First-principles data

IrMnO₄ [I4₁md, tetragonal]; r2SCAN+U; volume 10 Å³/atom
Al₃CoCr₄(102) slab [P4/mmm, tetragonal]; r2SCAN; surface energy 2.2 J/m2
MnCrTiC [P4/nmm, tetragonal], double counting: fixed, bands: r2scan, kelvin: 600; r2SCAN+DMFT at 600 K with a fixed double counting, paramagnetic; paramagnet's largest lasting local moment along one axis by DMFT 0.68 μB; largest instantaneous local moment along one axis by DMFT 2.18 μB
WSe [R3̄m, rhombohedral]; the learned potential PET-MAD, at its own relaxed structure and not DFT's; volume in a learned potential, at its own relaxed structure 19.81 Å³ per atom; formation energy in a learned potential, at its own relaxed structures -0.045 eV per atom; energy above rivals in a learned potential, at its own relaxed structures 422 meV per atom
cubic tetranickel nitride; r2SCAN+DMFT at 600 K with a fixed double counting, paramagnetic; paramagnet's gap by DMFT 0.0 eV; largest instantaneous local moment along one axis by DMFT 1.04 μB; paramagnet's largest lasting local moment along one axis by DMFT 0.55 μB
Zn₅La₄P [P3̄m1, trigonal]; r2SCAN; density 6.43 g/cm³; energy above competing phases 143 meV/atom; cohesive energy 3.18 eV/atom; states at Fermi level 0.61 per eV per atom
Zr₂O₉N₂ [C2/m, monoclinic]; r2SCAN+rVV10; formation energy -1.8 eV/atom
Ga₄Co₃Mn [P4/mmm, tetragonal]; r2SCAN; bulk modulus 147 GPa
TiNdTe₃ [P2₁/m, monoclinic]; r2SCAN+rVV10; formation energy -1.2 eV/atom
HfAl₂Te₅ [C2/m, monoclinic]; r2SCAN+rVV10; formation energy -0.7 eV/atom
Nb₂Ag₂S₅ [P3̄m1, trigonal]; r2SCAN+rVV10; density 5.45 g/cm³; energy above competing phases 105 meV/atom; cohesive energy 4.69 eV/atom; states at Fermi level 0.59 per eV per atom
La2NiInO6 [P21/c]; r2SCAN; formation energy -2.6 eV/atom
CrIn₂O₃ [P1, triclinic]; r2SCAN+U (remark: the magnetic order is undecided); largest atomic moment 2.74 μB; magnetisation 0.08 T; size of the spin polarisation at Fermi level 18 %; lead of parallel spins over the best other order -14 meV per magnetic atom
AlNbRh₂(001) slab [P4/mmm, tetragonal]; r2SCAN; work function 4.3 eV
Cu₃GeSi₂O₉ [P2₁/m, monoclinic]; r2SCAN+U; largest atomic moment 0.74 μB; magnetisation 0.00 T; lead of parallel spins over the best other order -8 meV per magnetic atom
CuZnNiO3 [P21/c]; r2SCAN+U; largest atomic moment 1.67 μB; magnetisation 0.00 T; lead of parallel spins over the best other order -41 meV per magnetic atom